Simulation summary

Calculations on P42/mnm SnO2 with [Zr_Sn] = 1.1×10²¹ cm⁻³ (4.17% of Sn sites) (neutral dopants in a periodic supercell, undoped r2SCAN lattice parameters, without SOC) with r2SCAN (remark: not checked against measurements) yield a doping-induced valence band edge shift (aligned at the host cores) of -0.004 eV, a band-unfolding weight of the VBM state of 100 %, a Zr-projected weight of the valence-band edge of 0.0 %, a CBM energy of the doped crystal relative to the pristine CBM, after alignment at the host cores of 0.185 eV, a remaining spectral weight at the bottom of the conduction band of 93 % and a projection of the CBM state onto Zr of 0.6 %. Calculations on SiGe:Sn (F-43m, N_Sn = 3.7×10²⁰ cm⁻³, 1.56% of Si sites) (neutral dopants arranged periodically in an ordered alloy, fixed undoped r2SCAN cell, without spin-orbit interaction) with r2SCAN (remark: not checked against measurements) yield a doping-induced valence band edge shift (aligned at the host cores) of 0.018 eV, a band-unfolding weight of the VBM state of 99 %, a Sn-projected weight of the valence-band edge of 1.8 %, a CBM energy of the doped crystal relative to the pristine CBM, after alignment at the host cores of 0.001 eV, a remaining spectral weight at the bottom of the conduction band of 99 % and a projection of the CBM state onto Sn of 0.9 %. Calculations on Si (Fd-3m) with Al on 0.463% of the Si sites (2.3×10²⁰ cm⁻³) (periodic array of neutral dopants, at the undoped r2SCAN lattice, no spin-orbit coupling) with r2SCAN (remark: not checked against measurements) yield a doping-induced valence band edge shift (aligned at the host cores) of 0.049 eV, a band-unfolding weight of the VBM state of 95 %, an Al-projected weight of the valence-band edge of 1.5 %, a CBM energy of the doped crystal relative to the pristine CBM, after alignment at the host cores of 0.016 eV, a remaining spectral weight at the bottom of the conduction band of 99 % and a projection of the CBM state onto Al of 0.2 %. Calculations on ZnO (space group P63mc) doped with 2.6×10²¹ cm⁻³ In (6.25% of the Zn sublattice) (neutral dopants in a periodic supercell, undoped r2SCAN lattice parameters, without SOC) with r2SCAN (remark: not checked against measurements) yield a doping-induced valence band edge shift (aligned at the host cores) of -0.017 eV, a band-unfolding weight of the VBM state of 86 %, an In-projected weight of the valence-band edge of 0.1 %, a CBM energy of the doped crystal relative to the pristine CBM, after alignment at the host cores of -0.318 eV, a remaining spectral weight at the bottom of the conduction band of 96 % and a projection of the CBM state onto In of 12 %. With LAK on r2SCAN geometries, we obtain for GaAs:Sn (F-43m, N_Sn = 3.4×10²⁰ cm⁻³, 1.56% of Ga sites) (neutral dopants in a periodic supercell, undoped r2SCAN lattice parameters, without SOC) (remark: not checked against measurements) a doping-induced valence band edge shift (aligned at the host cores) of -0.022 eV, a band-unfolding weight of the VBM state of 100 %, a Sn-projected weight of the valence-band edge of 0.4 %, a CBM energy of the doped crystal relative to the pristine CBM, after alignment at the host cores of -0.057 eV, a remaining spectral weight at the bottom of the conduction band of 91 % and a projection of the CBM state onto Sn of 3.7 %. With TASK on r2SCAN geometries, we obtain for 4H-SiC (P63mc) with Al on 6.25% of the C sites (3.0×10²¹ cm⁻³) (periodic array of neutral dopants, site beside 4 Si (hexagonal), at the undoped r2SCAN lattice, site symmetry 3m, no spin-orbit coupling) (remark: not checked against measurements; another form is close in energy, and other methods may prefer it) a doping-induced valence band edge shift (aligned at the host cores) of -0.278 eV, a band-unfolding weight of the VBM state of 70 %, an Al-projected weight of the valence-band edge of 0.3 % and a valence band edge spin splitting (minority minus majority) of 0.008 eV. Calculations on SiGe (F-43m) with Bi on 0.926% of the Si sites (2.2×10²⁰ cm⁻³) (ordered alloy, periodic array of neutral dopants, at the undoped r2SCAN lattice, no spin-orbit coupling) with TASK on r2SCAN geometries (remark: not checked against measurements) yield a doping-induced valence band edge shift (aligned at the host cores) of -0.009 eV, a band-unfolding weight of the VBM state of 100 %, a Bi-projected weight of the valence-band edge of 0.7 %, a CBM energy of the doped crystal relative to the pristine CBM, after alignment at the host cores of -0.036 eV, a remaining spectral weight at the bottom of the conduction band of 95 % and a projection of the CBM state onto Bi of 2.7 %. With TASK on r2SCAN geometries, we obtain for 3C-SiC (space group F-43m) with 0.926% of the Si atoms replaced by Sb (4.5×10²⁰ cm⁻³) (neutral dopants in a periodic supercell, undoped r2SCAN lattice parameters, without SOC) (remark: not checked against measurements) a doping-induced valence band edge shift (aligned at the host cores) of -0.019 eV, a band-unfolding weight of the VBM state of 99 %, a Sb-projected weight of the valence-band edge of 0.3 %, a CBM energy of the doped crystal relative to the pristine CBM, after alignment at the host cores of -0.040 eV, a remaining spectral weight at the bottom of the conduction band of 100 % and a projection of the CBM state onto Sb of 3.0 %. With LAK on r2SCAN geometries, we obtain for InAs:O (F-43m, N_O = 6.6×10²⁰ cm⁻³, 3.7% of As sites) (periodic dopant array, charge state q = 0, cell fixed to the undoped r2SCAN+rVV10 lattice, no SOC) (remark: not checked against measurements; its carriers are neither clearly free nor bound) a doping-induced valence band edge shift (aligned at the host cores) of -0.054 eV, a band-unfolding weight of the VBM state of 92 % and an O-projected weight of the valence-band edge of 0.8 %. With r2SCAN, we obtain for GaAs (space group F-43m) doped with Si to 1.4×10²¹ cm⁻³ (6.25% substitution of As) (neutral dopants in a periodic supercell, undoped r2SCAN lattice parameters, without SOC) (remark: not checked against measurements) a doping-induced valence band edge shift (aligned at the host cores) of 0.172 eV, a band-unfolding weight of the VBM state of 95 %, a Si-projected weight of the valence-band edge of 5.9 %, a CBM energy of the doped crystal relative to the pristine CBM, after alignment at the host cores of 0.193 eV, a remaining spectral weight at the bottom of the conduction band of 96 % and a projection of the CBM state onto Si of 2.0 %. With LAK on r2SCAN+rVV10 geometries, we obtain for 2H-MoSe2 (P63/mmc) substitutionally doped with niobium to 6.7×10²⁰ cm⁻³ (4.17% of the molybdenum sites) (neutral dopants periodically arranged in the layered bulk, cell fixed to the undoped r2SCAN+rVV10 one, spin-orbit interaction omitted) (remark: not checked against measurements) a doping-induced valence band edge shift (aligned at the host cores) of 0.072 eV, a band-unfolding weight of the VBM state of 96 %, a Nb-projected weight of the valence-band edge of 3.1 %, a CBM energy of the doped crystal relative to the pristine CBM, after alignment at the host cores of 0.035 eV, a remaining spectral weight at the bottom of the conduction band of 98 % and a projection of the CBM state onto Nb of 0.5 %. Calculations on InGaZnO4 (space group R3m) doped with 1.4×10²¹ cm⁻³ Al on 11.1% of the In sites (Ga/Zn layer-ordered crystal, periodic neutral dopants, pristine r2SCAN cell, no SOC) with HSE06 on r2SCAN geometries (remark: not checked against measurements) yield a doping-induced valence band edge shift (aligned at the host cores) of 0.025 eV, a band-unfolding weight of the VBM state of 97 %, an Al-projected weight of the valence-band edge of 0.0 %, a CBM energy of the doped crystal relative to the pristine CBM, after alignment at the host cores of 0.020 eV, a remaining spectral weight at the bottom of the conduction band of 100 % and a projection of the CBM state onto Al of 1.2 %. With HSE06 on r2SCAN geometries, we obtain for InP (space group F-43m) doped with O to 1.2×10²¹ cm⁻³ (6.25% substitution of P) (periodic dopant array, charge state q = 0, cell fixed to the undoped r2SCAN+rVV10 lattice, no SOC) (remark: not checked against measurements; its carriers are neither clearly free nor bound) a doping-induced valence band edge shift (aligned at the host cores) of -0.123 eV, a band-unfolding weight of the VBM state of 88 % and an O-projected weight of the valence-band edge of 1.7 %. With TASK on r2SCAN geometries, we obtain for 3C-SiC (F-43m) with Al on 0.926% of the C sites (4.5×10²⁰ cm⁻³) (periodic array of neutral dopants, at the undoped r2SCAN lattice, no spin-orbit coupling) (remark: not checked against measurements) a doping-induced valence band edge shift (aligned at the host cores) of -0.070 eV, a band-unfolding weight of the VBM state of 87 %, an Al-projected weight of the valence-band edge of 0.4 %, a valence band edge spin splitting (minority minus majority) of 0.009 eV, a CBM energy of the doped crystal relative to the pristine CBM, after alignment at the host cores of 0.007 eV and a remaining spectral weight at the bottom of the conduction band of 98 %. Calculations on Ge (Fd-3m) doped with 0.781 at.% substitutional Sn (3.4×10²⁰ cm⁻³) (periodic arrangement of neutral dopant atoms, undoped bulk r2SCAN cell dimensions, without spin-orbit coupling, E_CBM evaluated at L) with HSE06 on r2SCAN geometries (remark: not checked against measurements) yield a doping-induced valence band edge shift (aligned at the host cores) of 0.010 eV, a band-unfolding weight of the VBM state of 99 %, a Sn-projected weight of the valence-band edge of 1.3 %, a CBM energy of the doped crystal relative to the pristine CBM, after alignment at the host cores of 0.008 eV, a remaining spectral weight at the bottom of the conduction band of 99 % and a projection of the CBM state onto Sn of 0.5 %. Calculations on β-Ga2O3 (C2/m) with F on 5.56% of the O sites (3.2×10²¹ cm⁻³) (periodic array of neutral dopants, site beside 3 Ga (1 of them tetrahedral), at the undoped r2SCAN lattice, site symmetry m, no spin-orbit coupling) with TASK on r2SCAN geometries (remark: not checked against measurements; another form is close in energy, and other methods may prefer it) yield a doping-induced valence band edge shift (aligned at the host cores) of -0.105 eV, a band-unfolding weight of the VBM state of 87 %, a F-projected weight of the valence-band edge of 0.3 %, a CBM energy of the doped crystal relative to the pristine CBM, after alignment at the host cores of -0.318 eV, a remaining spectral weight at the bottom of the conduction band of 98 % and a projection of the CBM state onto F of 1.6 %. With r2SCAN, we obtain for InAs:S (F-43m, N_S = 2.8×10²⁰ cm⁻³, 1.56% of As sites) (periodic dopant array, charge state q = 0, cell fixed to the undoped r2SCAN+rVV10 lattice, no SOC) (remark: not checked against measurements) a doping-induced valence band edge shift (aligned at the host cores) of -0.031 eV, a band-unfolding weight of the VBM state of 98 %, a S-projected weight of the valence-band edge of 0.4 %, a CBM energy of the doped crystal relative to the pristine CBM, after alignment at the host cores of -0.054 eV, a remaining spectral weight at the bottom of the conduction band of 99 % and a projection of the CBM state onto S of 0.8 %. Calculations on GaAs:Cd (F-43m, N_Cd = 6.9×10²⁰ cm⁻³, 3.12% of Ga sites) (neutral dopants in a periodic supercell, undoped r2SCAN lattice parameters, without SOC) with LAK on r2SCAN geometries (remark: not checked against measurements) yield a doping-induced valence band edge shift (aligned at the host cores) of 0.120 eV, a band-unfolding weight of the VBM state of 93 %, a Cd-projected weight of the valence-band edge of 3.3 %, a CBM energy of the doped crystal relative to the pristine CBM, after alignment at the host cores of 0.046 eV, a remaining spectral weight at the bottom of the conduction band of 92 % and a projection of the CBM state onto Cd of 0.2 %. Calculations on GaAs:C (F-43m, N_C = 6.9×10²⁰ cm⁻³, 3.12% of As sites) (neutral dopants in a periodic supercell, undoped r2SCAN lattice parameters, without SOC) with TASK on r2SCAN geometries (remark: not checked against measurements) yield a doping-induced valence band edge shift (aligned at the host cores) of 0.035 eV, a band-unfolding weight of the VBM state of 98 %, a C-projected weight of the valence-band edge of 1.7 %, a CBM energy of the doped crystal relative to the pristine CBM, after alignment at the host cores of -0.178 eV, a remaining spectral weight at the bottom of the conduction band of 80 % and a projection of the CBM state onto C of 3.9 %. With LAK on r2SCAN geometries, we obtain for β-Ga2O3 (C2/m) with W on 8.33% of the Ga sites (3.2×10²¹ cm⁻³) (periodic array of neutral dopants, site beside 6 O, at the undoped r2SCAN lattice, site symmetry m, no spin-orbit coupling) (remark: not checked against measurements) a doping-induced valence band edge shift (aligned at the host cores) of -0.086 eV, a band-unfolding weight of the VBM state of 96 %, a W-projected weight of the valence-band edge of 0.2 % and a valence band edge spin splitting (minority minus majority) of 0.042 eV. Calculations on InGaZnO4 (space group R3m) doped with 1.4×10²¹ cm⁻³ Ta on 11.1% of the Ga sites (Ga/Zn layer-ordered crystal, periodic neutral dopants, pristine r2SCAN cell, no SOC) with TASK on r2SCAN geometries (remark: not checked against measurements) yield a doping-induced valence band edge shift (aligned at the host cores) of -0.119 eV, a band-unfolding weight of the VBM state of 92 %, a Ta-projected weight of the valence-band edge of 0.2 %, a CBM energy of the doped crystal relative to the pristine CBM, after alignment at the host cores of -0.096 eV, a remaining spectral weight at the bottom of the conduction band of 98 % and a projection of the CBM state onto Ta of 1.2 %. Calculations on 2H-MoSe2 (P63/mmc) substitutionally doped with rhenium to 3.2×10²⁰ cm⁻³ (2% of the molybdenum sites) (neutral dopants periodically arranged in the layered bulk, cell fixed to the undoped r2SCAN+rVV10 one, spin-orbit interaction omitted) with LAK on r2SCAN+rVV10 geometries (remark: not checked against measurements) yield a doping-induced valence band edge shift (aligned at the host cores) of -0.018 eV, a band-unfolding weight of the VBM state of 99 %, a Re-projected weight of the valence-band edge of 1.0 %, a valence band edge spin splitting (minority minus majority) of 0.015 eV, a CBM energy of the doped crystal relative to the pristine CBM, after alignment at the host cores of -0.028 eV and a remaining spectral weight at the bottom of the conduction band of 91 %. With TASK on r2SCAN geometries, we obtain for Si3Ge (P-4m2) with Al on 1.56% of the Ge sites (1.9×10²⁰ cm⁻³) (ordered alloy, periodic array of neutral dopants, at the undoped r2SCAN lattice, no spin-orbit coupling) (remark: not checked against measurements) a doping-induced valence band edge shift (aligned at the host cores) of 0.045 eV, a band-unfolding weight of the VBM state of 94 %, an Al-projected weight of the valence-band edge of 1.1 %, a CBM energy of the doped crystal relative to the pristine CBM, after alignment at the host cores of 0.021 eV, a remaining spectral weight at the bottom of the conduction band of 99 % and a projection of the CBM state onto Al of 0.3 %. Calculations on Si (Fd-3m) with Sn on 1.56% of the Si sites (7.7×10²⁰ cm⁻³) (periodic array of neutral dopants, at the undoped r2SCAN lattice, no spin-orbit coupling) with TASK on r2SCAN geometries (remark: not checked against measurements) yield a doping-induced valence band edge shift (aligned at the host cores) of 0.040 eV, a band-unfolding weight of the VBM state of 98 %, a Sn-projected weight of the valence-band edge of 4.5 %, a CBM energy of the doped crystal relative to the pristine CBM, after alignment at the host cores of -0.002 eV, a remaining spectral weight at the bottom of the conduction band of 98 % and a projection of the CBM state onto Sn of 2.1 %.